Simulation summary

r2SCAN+D3(BJ) gives trigonal HfPtS2Se2 in P3m1 (remark: doubtful: the result may have an error that comes from the set-up or the analysis) a me* of 0.57 m0.
r²SCAN gives tetragonal Au2HfS4Zn in I-42m a me* of 0.45 m0.
r²SCAN gives MgCd2ZnTe4 in Cm a me* of 0.13 m0.
PBE gives rhombohedral BaO3Ti in R3m ((10-10) plane strained biaxially by +0.8%) a me* of 1.25 m0. In the lab, unstrained BaO3Ti (P4mm) shows an electron mass of 6.5 m_e.
PBE gives AlSb ((110) plane strained biaxially by +1.5%) (remark: doubtful) a me* of 0.16 m0. In the lab, unstrained AlSb (F-43m) shows an electron mass of 0.3 m_e (mean value).
rVV10 gives WO2 in P63/mmc a me* of 0.59 m0.
optB88-vdW gives Cd5SeTe4 in R3m a me* of 0.05 m0.
PBE predicts that triclinic Ge7P16Si5 in P1 (remark: doubtful: the gap is so narrow that the bands may be inverted) has a me* of 0.50 m0.
PBEsol gives trigonal O8Si3Sn in P3m1 a me* of 0.76 m0.
optB88-vdW predicts that beta-ClHfN has a me* of 0.95 m0.
PBE+D2 gives cubic Li7NaO4 in P-43m a me* of 0.78 m0.
PBE+D3(BJ)-ATM gives rutile GeO2 in P42/mnm a me* of 0.22 m0.